Computed values

monoclinic TlAcO3 (P2_1/m) was studied in r2SCAN shifted to the HSE06 gap, where its RI (long-wavelength limit) equals 2.02, its high-frequency relative permittivity equals 4.10, its 589 nm refractive index equals 2.12, its birefringence in the long-wavelength limit equals 0.114, its Δn(589 nm) equals 0.115 and its photon energy hν at the 1 per micron onset of direct absorption equals 2.86 eV.
tetragonal Ag2CuAsS4 (I-4) was studied in r2SCAN shifted to the HSE06 gap, where its RI (long-wavelength limit) equals 2.92, its high-frequency relative permittivity equals 8.55, its 589 nm refractive index equals 3.76, its birefringence in the long-wavelength limit equals 0.049, its Δn(589 nm) equals 0.125 and its photon energy hν at the 1 per micron onset of direct absorption equals 1.35 eV.